Simulation summary

Task: estimate the dielectric-dependent r²SCAN hybrid on r²SCAN geometries result for Mn on Ga's site at the Ga core of the Frank partial of vacancy type in GaAs (F-43m) (Burgers vector 1/3⟨111⟩, line along ⟨110⟩, fault plane (111), lowest core structure found, one defect per 16.0 Å of line) (remark: the same calculation in r2SCAN missed its lab check in Si; includes the potential of a charged line, which depends on the cell).
Answer: binding energy to the dislocation in charge state -1 (positive = attractive) 0.59 eV

Q: What does PBEsol on HSE06 geometries give for Ti on Mg's site next to a vacancy of O in MgO (Fm-3m) (charge 0, spin 1, about C4v symmetry, nucleus: Mg with 5 O at 2.09 to 2.12 Å, 2.9 Å from the atom with the most spin, mean of 4 alike)?
A: The ²⁵Mg nuclear quadrupole coupling constant is -1.14 MHz and the Voronoi spin population of the atom is 0.051 electrons.